First-principles data

TASK predicts that an O vacancy with added 2 H near the interface of amorphous HfO2 on amorphous SiO2 (model 2) (0.3 Å into the a-HfO2 from interface 1) (remark: one site in one model; a metastable level in HSE06; the passivant doesn't stay bonded at the defect; includes a wider rearrangement of the stack; an unsure charge correction; the same calculation in HSE06 missed its lab check) has a thermodynamic transition level ε(+4/+3) relative to the valence band maximum of amorphous HfO2 of 4.30 eV.

HSE06+D3(BJ) gives an interstitial H atom close to the interface of amorphous HfO2 with single-layer MoS2 (0.4 Å deep on the ML MoS2 side of interface 2, +1 charge state bonded to 1 O, -1 charge state bonded to 1 S) (remark: one site in one model; one charge is only metastable; this method missed its lab check) a thermodynamic transition level ε(+1/-1) relative to the valence band maximum of amorphous HfO2 of 3.93 eV and an E_C − E_t (+1/-1, a-HfO2) of 1.63 eV.

HSE06 gives V_As near the HfO2/GaAs(110) interface (d = 5.0 Å from interface 1 on the GaAs side, upper GaAs (110) face contacting HfO2, 4×Ga coordination) (remark: one site in one model; one charge is only metastable; this method missed its lab check) a thermodynamic transition level ε(+2/+1) relative to the valence band maximum of amorphous HfO2 of 3.12 eV and an E_C − E_t (+2/+1, a-HfO2) of 2.44 eV.

TASK gives interstitial O near the interface of amorphous HfO2 on amorphous Al2O3 (0.3 Å into the amorphous Al2O3 from interface 2, bonded to 2 Al + 1 Hf at charge 0, bonded to 2 Al + 1 Hf at charge -2) (remark: one site in one model; includes a wider rearrangement of the stack; the defect moves or rebonds away from this site; not converged with the cell's size; the same calculation in HSE06 missed its lab check) a thermodynamic transition level ε(0/-2) relative to the valence band maximum of amorphous HfO2 of 1.19 eV.